PBEsol+SOC run on Gd2Sc2O [P4/mmm, #123], under an applied pressure of 8 GPa finished: net magnetic moment = 2.79 μB/atom